Simulation summary

Crystal; Symmetry; Case; Theory; Electronic density of states near the Fermi level (within about 0.4 eV) [states/eV per atom]
tetragonal La₄YSe₅ (lanthanum yttrium selenide); I4/mmm; Te_Se defect (next to 6 La), 1 out of 25; r2SCAN+SOC; 0.567
tetragonal V₂RuSi₂ (vanadium ruthenium silicide); P4/mbm; -; WC; 0.957
hexagonal IrAl₃ intermetallic; P6₃/mmc; Ta_Ir defect, 25% Ta-doped; r2SCAN; 0.248
tetragonal Zr₆Sn₂O (zirconium tin oxide); P4/mnc; Hf_Zr defect (13-fold site), 1 out of 24; r2SCAN+SOC; 0.636